DFT results

Crystal & Symmetry & Method & Result \\
\hline
tetragonal La₂ScPd₂ & P4/mbm & r²SCAN & Sc NQCC (absolute value) 5.58 MHz; highest pure quadrupole resonance frequency of scandium 1.20 MHz; Vzz(Pd) 8.15 ×10²¹ V/m²; Pd-site field-gradient asymmetry parameter 0.84; Pd NQCC (absolute value) 130 MHz; highest pure quadrupole resonance frequency of palladium 35.3 MHz \\
Hf2Zr2Ti3 & C2/m & r²SCAN & Zr NQCC (absolute value) 18.5 MHz; highest pure quadrupole resonance frequency of zirconium 5.29 MHz \\
monoclinic K₂Cr₂TiS₆ & C2/m & r²SCAN & Cr NQCC (absolute value) 2.25 MHz; highest pure quadrupole resonance frequency of chromium 1.20 MHz; Vzz(Ti) -0.29 ×10²¹ V/m²; Ti-site field-gradient asymmetry parameter 0.21; Ti NQCC (absolute value) 1.76 MHz; highest pure quadrupole resonance frequency of titanium 0.375 MHz \\
monoclinic C₁₄H₂₀N₂O₂ & P2₁/c & r2SCAN+rVV10 & N NQCC (absolute value) 5.34 MHz; highest pure quadrupole resonance frequency of nitrogen 4.07 MHz \\
tetragonal K₃Zn₂Cl₂F₅ & I4/mmm & r²SCAN & Cl NQCC (absolute value) 17.3 MHz; highest pure quadrupole resonance frequency of chlorine 8.66 MHz \\
monoclinic RbLiSnSe₂ & C2/m & r2SCAN+rVV10 & Li NQCC (absolute value) 0.038 MHz; highest pure quadrupole resonance frequency of lithium 0.019 MHz; Vzz(Sn) -12.4 ×10²¹ V/m²; Sn-site field-gradient asymmetry parameter 0.34 \\
trigonal TlBaBiBr₆ & P-31c & r2SCAN+rVV10 & Br NQCC (absolute value) 159 MHz; highest pure quadrupole resonance frequency of bromine 81.9 MHz \\
ThRhAl & P-62m & r²SCAN & Al NQCC (absolute value) 5.82 MHz; highest pure quadrupole resonance frequency of aluminum 1.62 MHz \\
orthorhombic Mg₂Ag₄Zn & Cmmm & r²SCAN & Zn NQCC (absolute value) 1.80 MHz; highest pure quadrupole resonance frequency of zinc 0.520 MHz \\
triclinic C₅H₉NO₆P₂S & P-1 & r2SCAN+rVV10 & S NQCC (absolute value) 26.7 MHz; highest pure quadrupole resonance frequency of sulfur 13.5 MHz \\
tetragonal CuGeAs₂ & I-42d & r²SCAN & Ge NQCC (absolute value) 1.44 MHz; highest pure quadrupole resonance frequency of germanium 0.241 MHz; Vzz(As) -13.4 ×10²¹ V/m²; As-site field-gradient asymmetry parameter 0.83; As NQCC (absolute value) 101 MHz; highest pure quadrupole resonance frequency of arsenic 56.0 MHz \\
trigonal NaBaCrF₆ & P312 & r2SCAN+U & Ba NQCC (absolute value) 30.7 MHz; highest pure quadrupole resonance frequency of barium 15.3 MHz; Vzz(Cr) 0.037 ×10²¹ V/m²; Cr-site field-gradient asymmetry parameter 0.00; Cr NQCC (absolute value) 0.135 MHz; highest pure quadrupole resonance frequency of chromium 0.068 MHz \\
C9H24Ga2N2 & P2/c & r2SCAN+rVV10 & Ga NQCC (absolute value) 89.0 MHz; highest pure quadrupole resonance frequency of gallium 44.8 MHz \\
AlHf4N2S & P-6m2 & r²SCAN & N NQCC (absolute value) 0.022 MHz; highest pure quadrupole resonance frequency of nitrogen 0.016 MHz; Vzz(S) 5.67 ×10²¹ V/m²; S-site field-gradient asymmetry parameter 0.00; S NQCC (absolute value) 9.52 MHz; highest pure quadrupole resonance frequency of sulfur 4.76 MHz \\
monoclinic Cs₂PuI₄Cl₂ & C2/m & r2SCAN+U & I NQCC (absolute value) 327 MHz; highest pure quadrupole resonance frequency of iodine 96.1 MHz; Vzz(Cl) 4.87 ×10²¹ V/m²; Cl-site field-gradient asymmetry parameter 0.30; Cl NQCC (absolute value) 9.62 MHz; highest pure quadrupole resonance frequency of chlorine 4.88 MHz \\
triclinic K₂NiNp₃O₁₂ & P-1 & r2SCAN+U & Ni NQCC (absolute value) 11.6 MHz; highest pure quadrupole resonance frequency of nickel 5.96 MHz \\